1. monoclinic Zr3Ti2VCu2 (C2, #5), in the unit cell of Zr3Ti2VPd2: r2SCAN meta-GGA density of states within about 0.2 eV of the Fermi level 0.977 states/eV per atom, spin polarisation near the Fermi level -17.59 %, largest spin moment on one atom 1.950 μB